DFT results

low quartz (silicon dioxide), complex of Zr on the Si site and Zr on the Si site, most favourable atomic arrangement for each defect charge / r2SCAN (remark: the pair may not be bound; not checked against measurements) / Ω_rel at q = 0: 39.8 Å^3 / slope of the defect formation energy versus biaxial strain in the (001) plane (tensile positive) for charge state 0: -177 meV/% / strain derivative of the defect formation energy for uniaxial stress along [100] (tensile strain positive), charge state 0, minimum over defect orientations: -115 meV/% / maximum ∂E_form/∂ε over orientations, uniaxial tension along [100] with lateral relaxation, charge state 0: -41 meV/%